Computed values

Compound	Symmetry	Theory	Mean atomic volume [Å^3/atom]
ScGeSbTe$_{4}$	I$\bar{4}$m2, no. 119	PET-OMat-S (machine-learned potential)	30.8